Computed values

Crystal & Symmetry & System & Theory & Remark & Valence band maximum below the vacuum level [eV] \\
\hline
(010)-oriented monoclinic CaBiO$_3$ surface & P2$_1$/c, No. 14 & 6.0-Å-thick slab & r²SCAN & - & 5.79 \\
(001)-oriented wolframite-type FeVO$_4$ surface & - & 9.5-Å-thick slab & PBEsol & not the ground state & 6.14 \\
(11$\bar{2}$0)-oriented rhombohedral ordered Ga$_{0.25}$Al$_{0.75}$P$_{0.25}$Sb$_{0.75}$ surface & R3m, No. 160 & 10.6-Å-thick slab & r2SCAN+rVV10 & - & 5.15 \\
(100)-oriented orthorhombic Ag$_2$SiSe$_3$ surface & Cmc2$_1$, No. 36 & 12.0-Å-thick slab & LAK & - & 5.63 \\
monoclinic TaWReS$_6$ & Cm, No. 8 & nanosheet, 1-layer-thick film & r²SCAN & - & 5.87 \\
monoclinic CaOCl & C2/m, No. 12 & nanosheet, 2-layer-thick film & rVV10 & - & 7.50 \\
(11$\bar{2}$0)-oriented trigonal YGaN$_2$ surface & P3m1, No. 156 & 7.0-Å-thick slab & r²SCAN & - & 3.75 \\
CaOBr & C2/m & sheet, 3 layers & r²SCAN & - & 7.81 \\
(010)-oriented monoclinic ordered Zr$_{0.5}$Ti$_{0.5}$O$_2$ surface & P2/c, No. 13 & 10.2-Å-thick slab & LAK & - & 8.41 \\
AgAlO$_2$ & - & slab cut parallel to the (100) plane, ~11 Å thick, outermost Ag replaced by Cu & HSE06 & - & 5.45 \\
(010)-oriented monoclinic Y$_2$ScAlO$_6$ surface & P2$_1$/c, No. 14 & 5.5-Å-thick slab & r²SCAN & - & 6.00 \\
(001)-oriented perovskite InCrO$_3$ surface & - & 10.3-Å-thick slab & HSE06 & not the ground state & 6.24 \\
CsAuSe2S & C2/c & (001) surface, 7.0 Å film & optB88-vdW & - & 4.97 \\
monoclinic Sb$_6$Se$_2$Te$_7$ & Cm, No. 8 & nanosheet, 1-layer-thick film & HSE06+D3 & doubtful & 5.19 \\
(010)-oriented monoclinic SrTeO$_4$ surface & P2/c, No. 13 & 6.0-Å-thick slab & PBEsol & - & 5.73 \\
(010)-oriented orthorhombic ordered Mg$_{0.5}$Cd$_{0.5}$S surface & Pmmn, No. 59 & 10.6-Å-thick slab & WC & - & 5.29 \\